compound & symmetry & system & functional & average LTC at 300 K excluding isotope scattering, from r2SCAN Boltzmann transport calculations [W/(m K)] & four-phonon scattering fraction for heat-carrying modes at 300 K from the Boltzmann transport equation with r2SCAN [%] & r2SCAN BTE mean free path Λ$_{50}$ at 50% thermal conductivity accumulation at 300 K [nm] \\
\hline
ZnBe$_{15}$O$_{16}$ & No. 115 & temperature: 300 & r2SCAN & 181.93 & 4.0 & 85.9 \\